DFT results

Calculations on antimony on the tin site (Sb<sub>Sn</sub>) in SnSi<sub>6</sub>C in P3m1 (1/4 substitution) with HSE06 hybrid DFT yield a DOS within ~0.4 eV of E<sub>F</sub> of 0.092 states/eV per atom.
With r²SCAN-L, we obtain for a neutral vacant barium site (Va<sub>Ba</sub>) in Ba<sub>2</sub>Mg<sub>6</sub>Ge<sub>3</sub> in P31m (33-atom supercell) a DOS within ~0.4 eV of E<sub>F</sub> of 0.372 states/eV per atom.
With r2SCAN meta-GGA, we obtain for a neutral vacant strontium site (Va<sub>Sr</sub>) in SrNi<sub>3</sub>Si<sub>2</sub> in P6<sub>3</sub>/mmc (relative to the pure elements, supercell of 36 atoms) a formation enthalpy of 3.2 eV.
Calculations on hafnium on the niobium site (Hf<sub>Nb</sub>) (site 2 of 5) in Nb<sub>5</sub>CrCN<sub>5</sub> in Pm (1/10 substitution) with r²SCAN+rVV10 (remark: not the ground state) yield a DOS within ~0.4 eV of E<sub>F</sub> of 0.369 states/eV per atom, a spin polarisation near the Fermi level of 4.36 % and a maximum site-projected spin moment of 2.755 Bohr magnetons.